Q: What does r²SCAN give for Re-doped Σ3 (111)[1-10] symmetric tilt grain boundary in bcc Mo (one solute atom per 0.69 nm²) (remark: not checked against measurements)?
A: The surface segregation energy from a substitutional site in bulk Mo, solute at its most stable site on either fracture surface (negative if bound) is -0.27 eV.

Task: estimate the r²SCAN result for layered hexagonal (held flat) ZnO with Mg on 50% of the cation sites (clamped to the wurtzite phase's (0001) plane at +1% biaxial strain, one quasi-random Zn24Mg24O48 cell) (remark: not checked against measurements).
Answer: energy difference from the wurtzite film, E − E_film(wurtzite) 123.1 meV per formula unit

Q: What does B2GP-PLYP-D3(BJ)//ωB97X-D3(BJ) give for the dissociative attachment of a free electron to RuO2H (gas phase, products RuO2⁻ and H) (remark: not checked against measurements)?
A: The thermochemical reaction threshold ΔE(0 K) is 0.52 eV.

Q: What does RPBE on r2SCAN geometries give for one impact of a neutral 4 eV Xe atom on bare Pt(111) surface (incident at 45° from the normal, on a line that passes 1.17 Å from Pt at the top and 1.94 Å from Pt at the top, slab at 0 K, at the moment of the greatest force on the projectile) (remark: not checked against measurements; one trajectory, not a mean)?
A: The potential energy relative to the slab at rest and the projectile at infinity is 2.59 eV.

Task: estimate the rev-vdW-DF2//r2SCAN+rVV10 result for the reaction C (second layer) + Ge (top layer) → C (top layer) + Ge (second layer) (direct exchange between the top two layers; the two bonded atoms swap places directly, with no adatom or vacancy to help) on hydrogen-covered germanium (001) 2×1 surface (2.56 nm² cell) (remark: not checked against measurements).
Answer: reaction energy ΔE -0.82 eV

Q: What does optB88-vdW//rev-vdW-DF2 give for the reaction MoO* → Mo* + O* on Mo/Si-terminated tetragonal MoSi2(110) (remark: this method puts whole depositions too far uphill)?
A: The reaction energy relative to isolated adsorbed species, without coadsorbate interactions is 0.16 eV.

Task: estimate the HISS result for Se on Si's site next to interstitial O in diamond cubic Si (Fd-3m) (net spin 1 μB at charge +1 and 0 μB at charge 0).
Answer: mass-weighted structural difference ΔQ = (Σ mi ΔR_i²)^½ between charge states +1 and 0 1.79 amu^½ Å and ΔR_max between charge states +1 and 0 0.14 angstrom

Q: What does r2SCAN + a Boltzmann size-effect model give for Al2CuMg (Cmcm) ((011) top surface, current in that plane and perpendicular to [100], single crystal with fully diffuse surfaces) (remark: not checked against measurements; its bulk resistivity comes from a calculation that missed its lab check)?
A: The 295 K resistivity of a square nanowire, 5 nm × 5 nm cross-section is 38.9 μΩ·cm, the 295 K resistivity of a square nanowire, 10 nm × 10 nm cross-section is 23.1 μΩ·cm and the 295 K resistivity of a square nanowire, 20 nm × 20 nm cross-section is 15.0 μΩ·cm.

Task: estimate the GGA-PBEsol result for randomly placed Ti vacancies in TiC (Fm-3m) (5.8 per 100 lattice sites, or 12% of the Ti sites) (remark: many defects may have changed form on relaxing; some light atoms bonded to each other).
Answer: typical nearest-neighbour Ti–Ti separation 2.99 angstrom, typical interatomic distance from titanium to the closest carbon atom 2.11 angstrom and typical nearest-neighbour C–C separation 2.97 angstrom

Q: What does ωB97M-V//ωB97X-D3(BJ) give for the gas-phase dissociation SnCl4(SMe2)⁺ (in loosely held pieces) → SnCl4⁺ + Me2S (remark: not checked against measurements)?
A: The dissociation energy at 0 K is 3.07 eV.

Q: What does r2SCAN+rVV10 give for non-polar orthorhombic (Pbcn) HfO2 with N on 9.38% of the anion sites and compensating vacancies on 4.69% of the O sites (stress-free, Hf32O55N6 cell)?
A: The cell volume divided by the number of cation sites is 36.66 Å3.

Task: estimate the rev-vdW-DF2 result for CNH2 adsorbed on the Ir (111) facet.
Answer: q_ads (Bader) -0.11 e, adsorption-induced work function shift Δφ for a surface area of 1.03 nm² per adsorbate -0.86 eV and maximum harmonic vibrational wavenumber of the adsorbate 3533 1/cm

Q: What does PBE0-D3(BJ)/SMD//B3LYP-D4 with no outer waters give for the aqueous conversion of [Ti(C4H4O6)(OH)2(H2O)2] (distorted octahedral, singlet, ligand bound by 1 alcohol O and 1 carboxyl O, protonated at alcohol O and carboxyl O) to [Ti(C4H4O6)(OH)2(H2O)] (octahedral, singlet, ligand bound by 1 alcohol OH and 2 carboxyl O, protonated at alcohol O and coordinated alcohol O) (balanced by liquid water; ligand, in any protonation state: L-tartrate) (remark: not checked against measurements)?
A: The standard Gibbs free energy change at 25 °C is 8.7 kJ/mol.

Q: What does ωB97X-D3(BJ) give for gaseous Sc(vinyl)Cl2⁻ (doublet, rearranged, anion of: dichloro(vinyl)scandium)?
A: The zero-point energy is 1.145 eV, the lowest normal-mode frequency (harmonic) is 31 1/cm and the highest normal-mode frequency (harmonic) is 3122 1/cm.

Task: estimate the harmonic transition-state theory on rev-vdW-DF2 result for SiF3I* → SiF2I* + F* on the Si-terminated CoSi2(111) surface (remark: this method missed its lab check on barriers; a lower path, on which other bonds change too, may exist).
Answer: log10 kf(200 °C) in s⁻¹ 1.5, log10 kf(300 °C) in s⁻¹ 3.3, log10 kf(400 °C) in s⁻¹ 4.7, log10(k_rev/s⁻¹) at 300 °C, per site at unit coverages -1.3 and log10 of the reactive uptake coefficient per gas-surface collision at T = 300 °C -10.4

Q: What does HSE give for the polar Pca2₁ phase of Hf0.5Zr0.5O2 with 12.5 cat.% Lu and 12.5 cat.% Nb (stress-free, one quasi-random Hf12Zr12Lu4Nb4O64 cell, single domain, axis 1 the long one and 3 along the polarization as counted from fluorite) (remark: not checked against measurements)?
A: The elastic constant C11 is 298 GPa, the elastic constant C22 is 382 GPa, the elastic constant C33 is 378 GPa, the elastic constant C23 is 119 GPa, the elastic constant C13 is 79 GPa and the elastic constant C12 is 108 GPa.

Q: What does transition-state theory on HSE06-D3(BJ)//r2SCAN+rVV10 (no better than guessing on published processes) give for the initial uptake of MoO2Cl2 after the inhibitor butanethiol (100 Pa; a layer with a one-molecule gap in each cell wherever it stays) on a-MoO3 (4.1 OH/nm², model of Mo native oxide) vs. a-HfO2 (6.7 OH/nm²) (precursor at 10 Pa) (remark: r2SCAN+rVV10 missed its lab check on sticking probabilities; first steps on ideal surfaces, not a film's selectivity; one patch of a glass that a learned potential made; this approach missed its lab check on selectivity; uptake on oxidised Mo is rough)?
A: The log10 of the uptake rate on oxidised Mo over that on HfO2 at 250 °C is -3.9 and the log10 of the uptake rate on oxidised Mo over that on HfO2 at 400 °C is -3.8.

Task: estimate the LDA result for Mg-substituted rutile TiO2 (8-f.u. supercell, 1 Mg_Ti, 1 oxygen vacancy) (lowest arrangement found, (101) film clamped to the lattice of IrO2, space group P1, the ideal rutile cell's axes, single domain at 0 K and fixed strain) (remark: the same calculation in r2SCAN+rVV10 missed its lab check; for one orientation of the dopants; the cell is polar, so this may be a frozen ferroelectric's response; undoped rutile TiO2 comes out much too soft).
Answer: through-thickness large-signal dielectric constant κ for a ±1 MV/cm field swing 70.4, out-of-plane polarization change ΔP⊥ under a field of 1 MV/cm applied in the stiffer sense 6.03 μC/cm2 and out-of-plane energy storage density at 1 MV/cm (stiffer polarity) 2.97 J/cm³

Q: What does HSE give for (Mg, Zr)-codoped w-Al0.75Sc0.25N with Mg on 8.33% and Zr on 8.33% of cation sites (stress-free, one quasi-random Al28Sc12Zr4Mg4N48 cell)?
A: The static k value perpendicular to the c-axis at fixed strain is 9.53 and the c-axis static dielectric constant, strain-clamped is 13.98.

Task: estimate the r2SCAN+rVV10 result for SiH2(NHtBu)2 adsorbed on β-Si3N4(0001) with 6.0 NH2 and 6.0 NH per nm² (coverage 0.67 per nm², intact).
Answer: surface distortion energy 0.12 eV, deformation energy of the adsorbate 0.13 eV, interaction energy of the deformed adsorbate and surface -0.96 eV and nonlocal dispersion contribution to the adsorption energy -0.50 eV

Q: What does PBEsol ΔSCF on HSE06 geometries give for a Zn atom (bonded to 3 O at 1.86 to 1.92 Å; 1.8 Å from the defect's centre; at the interface) at an O vacancy with added 2 H (charge +4; 0.3 Å into the amorphous InGaZn4O7 from the interface) in a stack of amorphous Al2O3/amorphous InGaZn4O7 heterostructure (remark: atoms' shifts narrowly missed their lab check; one small model of the interface; includes a wider rearrangement of the stack; atoms move off their sites; the passivant doesn't stay bonded at the defect)?
A: The XPS binding-energy shift of Zn 2p from the same atom's defect-free value is 1.37 eV, the ΔEB^initial(Zn 2p) vs. the same atom without the defect is 1.38 eV and the contribution of final-state screening to the zinc 2p XPS shift compared with the same atom without the defect is -0.01 eV.

Task: estimate the B2GP-PLYP-D3(BJ)//ωB97X-D3(BJ) result for e⁻ + CHF2CHF2 → [CHF2]⁻ + CHF2 (DEA, gas phase) (parent molecule: 1,1,2,2-tetrafluoroethane) (remark: not checked against measurements).
Answer: thermochemical reaction threshold ΔE(0 K) 3.27 eV

Q: What does DD-RSH-CAM give for a substitutional sodium impurity at the boron site in c-boron phosphide (remark: a charge may not be stable)?
A: The double donor level (2+/+) above Ev is 0.10 eV, the double donor level (2+/+) below Ec is 1.85 eV, the double acceptor level (-/2-) above Ev is 1.80 eV and the double acceptor level (-/2-) below Ec is 0.15 eV.

Q: What does r²SCAN give for RuAl (Pm-3m) (in tension along [110], other stresses relaxed) (remark: run without spin, though a magnetic state lies lower at the highest stress)?
A: The smallest Christoffel matrix eigenvalue ρv² over all directions at 15% tensile strain is 36.9 GPa.